| Crystal | Symmetry | System | Functional | Remark | Result |
|---|---|---|---|---|---|
| Mg₂HfZrCu₄ | P4/mmm, no. 123 | - | PET-MAD-S 1.6 (machine-learned potential) | - | bulk modulus 98 GPa |
| Ga₂Al₂BP₅ | R3m, no. 160 | - | r2SCAN | - | directional harmonic mean hole mass ⟨1/m_h*⟩⁻¹ 0.289 mₑ |
| BaCu₂O₃ | Cmmm, no. 65 | - | MACE-MPA-0 (machine-learned potential) | without LO-TO splitting | highest-frequency Γ mode without LO–TO splitting 541 cm-1 |
| Cu₃O | P-31m, no. 162 | at p = 6 GPa | HSE06 | - | mean atomic volume 10.6 Å³ per atom |
| Pb₂Si₃C₄Ge | R3m, no. 160 | at p = 6 GPa | optB88-vdW | - | near-Fermi-level density of states (DOS, window half-width ≈ 0.2 eV) 0.112 states/eV per atom |
| TbCo₂B₂ | I4/mmm, no. 139 | - | PBEsol+SOC | not the ground state | near-Fermi-level density of states (DOS, window half-width ≈ 0.2 eV) 1.335 states/eV per atom; maximum site-projected spin moment 5.775 Bohr magnetons; highest atom-resolved orbital moment m_L in absolute value 1.392 Bohr magnetons |
| Ta₂VCo₂Cu | C2/m, no. 12 | - | PBEsol | - | near-Fermi-level density of states (DOS, window half-width ≈ 0.2 eV) 1.121 states/eV per atom; Voigt–Reuss–Hill shear modulus 112.5 GPa; VRH-averaged elastic modulus E 292.2 GPa; Hill-averaged Poisson ratio 0.298; longitudinal sound velocity v_l (polycrystalline) 5.568 km s⁻¹; shear sound speed (polycrystalline) 2.986 km s⁻¹ |
| Pb₄CdSnSe₆ | P-3m1, no. 164 | - | PET-MAD-S 1.6 (machine-learned potential) | - | E_form -0.63 eV per atom |
| MoTi₃C₂Si₂ | Pmm2, no. 25 | - | optB86b-vdW | - | near-Fermi-level density of states (DOS, window half-width ≈ 0.2 eV) 0.577 states/eV per atom |
| Li₂CdSiSe₂STe | Cm, no. 8 | under biaxial strain of +1.6% in the (001) plane | HSE06 | - | theoretical band gap 2.38 eV |
| TaTiN2 | Pmma | on the lattice of TaMoN2 | r2SCAN | - | λ 0.610; electron mean free path (EMFP) at room temperature 3.630 nm |
| SrCuO6I | P312 | +1.5% uniaxial strain along [1-100] | r2SCAN | - | mean atomic volume 13.7 Å³ per atom |